When hexagonal SZn (under +4.5% shear between [1-100] and [0001]) is calculated with vdW-DF3-opt2, the lowest ω_opt(Γ) (< 0 if imaginary) is 66.95 1/cm. We ran DFT (r2SCAN) on orthorhombic ordered CaPd2Si0.5Ge0.5As (Amm2) and found that its formation energy from the elements is -0.83 eV atom⁻¹. When rhombohedral AsCuSiTe (R3m) is calculated with SevenNet-0 (machine-learned potential), the formation energy from the elements is -0.04 eV atom⁻¹. When tetragonal ordered ZnSe0.5Te0.5 (P-4m2) is calculated with PBEsol+D3, the energy per atom referenced to the P3m1 structure is -9.16 meV per atom. We ran DFT (r2SCAN) on hexagonal intermetallic W2RuAl3 (P6_3/mmc) and found that its D_calc is 10.62 g cm⁻³, its average nearest-neighbour interatomic distance is 2.529 Å, its a-axis length is 5.071 Å, its unit-cell parameter c is 7.716 Å and its average W-site bond length (16 nearest neighbors) is 2.937 Å. We ran DFT (r2SCAN) on tetragonal intermetallic CoPt8 (I4/mmm) (under 5 GPa) and found that its V/N is 14.7 Å^3/atom. In the lab, CoIn2 (CuMg2 type, Fddd) shows a density of 8.68 g/cm³. When tetragonal intermetallic CoIn2 (I4/mcm) is calculated with DFT-PBEsol, the D_calc is 8.748 g cm⁻³, the average nearest-neighbour interatomic distance is 2.649 Å, the a-axis length is 6.230 Å, the unit-cell parameter c is 5.645 Å and the average Co-site bond length (10 nearest neighbors) is 2.684 Å. When tetragonal CuScSiTe4 (I-4) is calculated with hybrid DFT (HSE06), the computed E_g (direct) is 1.967 eV and the hole effective mass (harmonic mean over directions) is 1.151 m₀.